Simulation summary

r2SCAN+rVV10 shifted to the HSE06 gap run on Na3ThTi2Te6 (C2/m) finished: refractive index n (λ → ∞) = 3.06, high-frequency dielectric constant ε_∞ = 9.34, 589 nm refractive index = 3.05, birefringence in the long-wavelength limit = 0.797, Δn at 589 nm = 0.466, energy at which direct absorption first reaches 1 per micrometre = 0.96 eV
r2SCAN shifted to the HSE06 gap run on HfCuNaS₃ (Cmcm) finished: refractive index n (λ → ∞) = 2.65, high-frequency dielectric constant ε_∞ = 7.03, 589 nm refractive index = 2.92, birefringence in the long-wavelength limit = 0.332, Δn at 589 nm = 0.342, energy at which direct absorption first reaches 1 per micrometre = 1.65 eV
r2SCAN shifted to the HSE06 gap run on RbInCr2O8 (C2/m) finished: refractive index n (λ → ∞) = 1.92, high-frequency dielectric constant ε_∞ = 3.68, 589 nm refractive index = 1.99, birefringence in the long-wavelength limit = 0.055, Δn at 589 nm = 0.057, Abbe number = 17
r2SCAN shifted to the HSE06 gap run on AgLi₃O₃ (P4₂/mnm) finished: refractive index n (λ → ∞) = 2.19, high-frequency dielectric constant ε_∞ = 4.80, 589 nm refractive index = 2.38, birefringence in the long-wavelength limit = 0.656, Δn at 589 nm = 0.845, Abbe number = 7.3